Computed values

1. SnZrO3 in R-3, two-dimensional structure, 2-layer: r²SCAN electron affinity 2.54 eV
2. VNbO4 in P-421m, (100) slab, 4.7 Å thin film: r²SCAN electron affinity 5.01 eV
3. Sc2CF2 in P-3m1, two-dimensional structure, 4-layer: rVV10 electron affinity 4.12 eV
4. RhAsTe, (001) film, about 12 Å thick, with Sb for the outermost As: WC electron affinity 4.65 eV
5. InGa3N3As in Cm, (010) slab, 7.0 Å thin film: r2SCAN+D4 electron affinity 4.34 eV
6. MgHfN2 in R-3m, (10-10) slab, 3.7 Å thin film: GGA-PBEsol electron affinity 3.23 eV
7. Cd2HgS2Te in Imm2, (100) slab, 12.9 Å thin film: HSE electron affinity 4.14 eV
8. BaSrSbI in R3m, (11-20) slab, 4.9 Å thin film: HSE electron affinity 2.07 eV
9. Ba2OHI in C2/m, (100) surface, 6.1 Å film: HSE electron affinity 1.48 eV
10. CuAsSe2, (100) film, about 8 Å thick (on the ordered crystal's own axes), with Bi for the outermost As: r²SCAN electron affinity 3.99 eV
11. Ta2NbO6 in P42/mnm, (101) slab, 8.6 Å thin film: GGA-PBEsol electron affinity 4.66 eV
12. GeSb2Se2Te2 in R-3m, (10-11) surface, 10.6 Å film: r2SCAN+rVV10 electron affinity 4.43 eV